[r2SCAN-D4/SMD//B3LYP-D4] breaking of the silicon-silicon bond in Si(SiH₃)₂(OH)-SiH₃ (a molecular model of silicon) by the OH⁻ ion in water, extra explicit waters: 6, etchant: 1 M, mechanism: associative (remark: this method missed its lab check): Gibbs free energy change from the separated reactants to the product complex at 25 °C = -89.1 kJ/mol
[r2SCAN+rVV10] Zn₂SiO₄ in non-crystalline form, reaction Zn-O + CH3OH → Zn-OCH3 + H-O of one molecule with one Zn-O bond, at one 1.94 Å bond picked for a low transition state, with the attacked Zn bonded to 4 O, and the leaving O to 1 Si and 2 Zn at angles of 91° and 164° to the bond, at the transition state (remark: a learned potential made the glass; other bonds change too; the attacked bond doesn't fully break): separation between the Zn under attack and the departing O = 2.14 angstrom, Zn–O_mol distance at the attacked Zn = 2.39 angstrom, separation of the migrating hydrogen from the molecule-derived oxygen = 1.40 angstrom, distance d(O–H) between the leaving and transferred atoms = 1.08 angstrom
[harmonic transition-state theory on RPBE//rev-vdW-DF2] reaction Si(CH3)3(N(C(CH3)(NCH(CH3)2))(CH(CH3)2))* → Si(CH3)2(N(C(CH3)(NCH(CH3)2))(CH(CH3)2))* + CH3* on Co(0001) (remark: the reactant is unbound in this method, so this means little): log10(k_f/s⁻¹) at 200 °C = -23.0, log10(k_f/s⁻¹) at 300 °C = -17.4, log10(k_f/s⁻¹) at 400 °C = -13.5
[r2SCAN on HSE06 geometries] diamond cubic Si in Fd3̄m, nearest-neighbor V(Si)–Bi(Si) pair, charge -1, spin 1, about C3v symmetry, nucleus: Si with 3 Si at 2.34 to 2.36 Å, with the most spin, mean of 3 alike (remark: the isotropic part lacks core polarization): isotropic part of the ²⁹Si hyperfine tensor = -168 MHz, silicon-29 dipolar hyperfine coupling constant (A∥ − A_iso)/2 = -17.8 MHz
[ωB97M-V/SMD//B3LYP-D4] the intermediate in the aqueous cleavage of the Si-N bond of SiF3-NHSiH3 (a cluster model of silicon nitride) by water, no further explicit waters, etchant at 1 mol/L, associative path; at this point: adduct: Wiberg bond order (WBO) of the silicon–nitrogen bond to the leaving group = 0.43, q_IAO(central Si) = 2.02 e, partial charge on the leaving nitrogen from intrinsic atomic orbital analysis = -0.95 e, Si–O Wiberg index for the newly created bond = 0.73
[PBEsol ΔSCF on r2SCAN+rVV10 geometries] clean GaN(101̄0) surface, Cl atom (bonded to Hf, and to Ga of the surface; one of 4 alike) of intact adsorbed HfCl4, coverage = 1.01/nm2 (remark: not checked against measurements): Cl 2p3/2 binding energy shift relative to Cl bonded to Hf in gas-phase HfCl₄ = -1.95 eV
[DD-PBE0 on HSE06 geometries] baddeleyite (ZrO₂), nearest-neighbor V(O)–Ga(Zr) pair, charge -2, spin 1/2, on the O site with 3 Zr at a mean 2.09 Å, about C1 symmetry, nucleus: Zr with 7 O at 2.04 to 2.27 Å, 3.46 Å from the atom with the most spin (remark: hardly checked against measurements for such a metal; the orbital term is left out, and may be large; the isotropic part lacks core polarization): axial hyperfine parameter b of ⁹¹Zr (defined by A∥ = a + 2b) = 0.74 MHz
[HSE06 on r2SCAN geometries] amorphous In-Zn-O with In:Zn = 1:1, In atom (bonded to 5 O; 3.60 Å from the defect) at interstitial H (charge -1; as H on metal; nearest metals Zn at 1.6 Å, In at 2.0 Å, In at 2.7 Å, Zn at 2.7 Å and Zn at 2.8 Å) (remark: such values missed their lab check, which had only other elements; a learned potential made the glass; usually not the lowest form at this charge; includes a lasting rearrangement of the glass): QCC C_Q for In-115 = -224 MHz
[RPBE] diffusion of the pair of substitutional P and a vacancy on Ti sites along the (113) twin boundary in C54 TiSi2, axes labelled shortest to longest as a, b, c (remark: not checked against measurements; a path might leave an antisite behind; may depend on the cell's width; a lower path may exist): in-plane diffusion barrier normal to [11̄0] = 4.32 eV
[RPBE//rev-vdW-DF2] the reaction N2O* → N2* + O* on Ru(0001) precovered with 0.6 cymene per nm², 1.59 nm² cell, cymene: p-cymene: E_TS − E_IS, with the adsorbed reactant as initial state = 0.10 eV, activation barrier for the back reaction starting from separately adsorbed products = 3.12 eV
[B3LYP-D4/C-PCM] third transition state in the aqueous cleavage of the Si-N bond of Si(OH)F2-NHSiH3 (a cluster model of silicon nitride) by F⁻ with NH4⁺, 3 further explicit waters, etchant at 1 mol/L, its parts already together, associative path; at this point: H transfer: Si–N distance to the leaving group = 1.985 angstrom, imaginary-mode frequency ν_i (magnitude) = 730 cm^-1
[r2SCAN] alpha-quartz GeO₂ in P3₁21, point defect F(O), total spin moment of 1 μB in the 0 charge state and 0 μB in the -1 charge state, with a metastable structure in the 0 charge state (remark: one charge is never the lowest (negative U); it has rearranged away from the named sites; one vibration describes it poorly; from an extrapolated curve; such barriers missed their lab check, and real ones can be far lower): non-radiative electron-capture barrier by Marcus theory, starting from charge state 0 = 0.06 eV